DFT results

formula & case & functional & remark & lower-bound estimate of the decadic logarithm of the uptake-rate ratio of oxidised W to SiO2 at 250 °C & lower-bound estimate of the decadic logarithm of the uptake-rate ratio of oxidised W to SiO2 at 350 °C & log10(rox-W/r_SiO2) upper bound (250 °C) & log10(rox-W/r_SiO2) upper bound (350 °C) \\
\hline
non-crystalline WO3 bearing 4.1 surface OH per nm² to mimic the native oxide of W metal in comparison with non-crystalline SiO2 bearing 4.1 surface OH per nm² & initial uptake of tricarbonyl(trimethylenemethane)ruthenium with no inhibitor, P_prec = 10 Pa & transition-state theory on HSE06-D3(BJ)//r2SCAN+rVV10 (no better than guessing on published processes) & r2SCAN+rVV10 missed its lab check on sticking probabilities; first steps on ideal surfaces, not a film's selectivity; one patch of a glass that a learned potential made; the limits are for a further step that takes 1 s or no time; the reference surface relaxed to a lower form; the slab has a lower form; this approach missed its lab check on selectivity & -2.2 & -3.8 & 2.7 & 4.5 \\